DFT results

With transition-state theory on r²SCAN+rVV10, we obtain for the reaction [C2F3O2]* + Ru(EtCp)2 → EtCp* + [C2F3O2]Ru(EtCp)* (Ru(EtCp)2 = bis(ethylcyclopentadienyl)ruthenium) at a full inhibitor layer of CF3COOH (bound by CF3COOH → C2O2F3* + ½ H2; 5.6 per nm²), less one molecule per cell, on clean (100) surface of TiN (1.78 nm² surface unit cell, gas-phase pressure of 10 Pa) (remark: not checked against measurements; a lower path may exist; from a constrained structure, not a true saddle; with estimated vibrations) an Arrhenius activation energy of the surface reaction starting from the adsorbed state at 250 °C of 4.89 eV, a lg(A/s⁻¹) for the forward reaction of the adsorbed reactant, T = 250 °C of 13.5, a log10 of the first-order rate constant for reaction of the adsorbed species, in s⁻¹, at 250 °C of -33.6 and a lg of the reactive collision probability at the surface at 250 °C of -46.4.

With transition-state theory on optB88-vdW//r²SCAN+rVV10, we obtain for the reaction O-H* + Hf(NEtMe)4 → O-Hf(NEtMe)3* + HNEtMe (Hf(NEtMe)4 = tetrakis(ethylmethylamido)hafnium) at a full inhibitor layer of (dimethylamino)trimethylsilane (bound by SiMe3(NMe2) + H* → SiC3H9* + C2H7N; 2.8 per nm²) on amorphous SiO2 with 4.1 OH per nm² (1.45 nm² cell, gas at 10 Pa) (remark: not checked against measurements; an unconfirmed saddle; one patch of a glass that a learned potential made; the slab has a lower form; with estimated vibrations) an Arrhenius activation energy of the surface reaction starting from the adsorbed state at 250 °C of 1.86 eV, a log10 of the first-order rate constant for reaction of the adsorbed species, in s⁻¹, at 250 °C of -9.2, a base-10 logarithm of the reverse rate coefficient in s⁻¹ at 250 °C of 8.0 and a lg of the reactive collision probability at the surface at 250 °C of -20.4.

Calculations on the reaction O-H* + Ru(EtCp)2 → O-Ru(EtCp)* + EtCpH (Ru(EtCp)2 = bis(ethylcyclopentadienyl)ruthenium) at a full inhibitor layer of butanethiol (bound by BuSH + OH* → C4H9S* + H2O; 3.0 per nm²), less one molecule per cell, on hydroxylated monoclinic ZrO2 (-111) surface with a bridging OH density of 4.5 nm⁻² (1.33 nm² surface unit cell, gas-phase pressure of 10 Pa) with transition-state theory on ωB97M-V//r²SCAN+rVV10 (remark: not checked against measurements; from a constrained structure, not a true saddle; with estimated vibrations) yield an Arrhenius activation energy of the surface reaction starting from the adsorbed state at 250 °C of 2.79 eV, a log10 of the first-order rate constant for reaction of the adsorbed species, in s⁻¹, at 250 °C of -14.4 and a lg of the reactive collision probability at the surface at 250 °C of -22.1.

Calculations on the reaction N-H* + MoO2Cl2 → N-MoO2Cl* + HCl at a full inhibitor layer of butyltrihydroxysilane (bound by Si(nBu)(OH)3 + NH2* → SiC4H11O3* + NH3; 3.4 per nm²), less one molecule per cell, on amorphous Si3N4 with 4.3 NH2 and 4.3 NH per nm² (1.16 nm² cell, gas at 10 Pa) with transition-state theory on r²SCAN+rVV10 (remark: not checked against measurements; an unconfirmed saddle; its edge-sharing tetrahedra may be unusually reactive; one patch of a glass that a learned potential made; the reference layer relaxed to a lower form; the slab has a lower form; with estimated vibrations) yield an Arrhenius activation energy of the surface reaction starting from the adsorbed state at 400 °C of 0.31 eV, a lg(A/s⁻¹) for the forward reaction of the adsorbed reactant, T = 400 °C of 13.2, a log10 of the first-order rate constant for reaction of the adsorbed species, in s⁻¹, at 400 °C of 10.9 and a lg of the reactive collision probability at the surface at 400 °C of -1.8.